YbPd2Ge2 (I4/mmm) | r2SCAN | resistivity times mean free path along worst axis 11.2 ×10⁻¹⁶ Ω m²
SrSb₅ (C2/m) | r2SCAN+rVV10 | resistivity times mean free path along worst axis 32.6 ×10⁻¹⁶ Ω m²
Ba₈AgAu₂N (Cmmm) | r2SCAN | resistivity times mean free path along worst axis 52.4 ×10⁻¹⁶ Ω m²
Mg₂Ni₂Ge₃ (C2/m) | r2SCAN | resistivity times mean free path along worst axis 13.3 ×10⁻¹⁶ Ω m²
LiIr3 (Imm2) | r2SCAN | resistivity times mean free path along worst axis 11.0 ×10⁻¹⁶ Ω m²
CaScPd₂Ga₂ (P-3m1) | r2SCAN | resistivity times mean free path along worst axis 17.8 ×10⁻¹⁶ Ω m²
Mn₂FeGeN (P4/mmm) | r2SCAN | resistivity times mean free path along worst axis 16.7 ×10⁻¹⁶ Ω m² | spin polarisation of current 28 %
Cu₅InGe (P4/mmm) | r2SCAN | resistivity times mean free path along worst axis 10.4 ×10⁻¹⁶ Ω m²
Sr2Ni4Ga3 (Cmce) | r2SCAN | resistivity times mean free path along worst axis 20.9 ×10⁻¹⁶ Ω m²
Pd₈AuIn₂ (C2/m) | r2SCAN | resistivity times mean free path along worst axis 16.5 ×10⁻¹⁶ Ω m²
FeRh₅Ga₆ (Immm) | r2SCAN | resistivity times mean free path along worst axis 28.2 ×10⁻¹⁶ Ω m²
SrRhGa (P4/nmm) | r2SCAN | resistivity times mean free path along worst axis 89.3 ×10⁻¹⁶ Ω m²
Ca₂MgPt₂In₃ (Cm) | r2SCAN | resistivity times mean free path along worst axis 27.0 ×10⁻¹⁶ Ω m²
LaRhAg (Pmma) | r2SCAN | resistivity times mean free path along worst axis 24.2 ×10⁻¹⁶ Ω m²
ZrMo (P4/nmm) | r2SCAN | resistivity times mean free path along worst axis 13.8 ×10⁻¹⁶ Ω m²
TaVP (Pnma) | r2SCAN | resistivity times mean free path along worst axis 13.9 ×10⁻¹⁶ Ω m²